DFT results

Q: What does PBE+D3(BJ) give for S5Se3W4 (Pm, no. 6) (Pm order with 35% unlike pairs)?
A: The energy measured from that of the Pm ordering with an unlike-pair fraction of 45% is 4.652 meV/atom.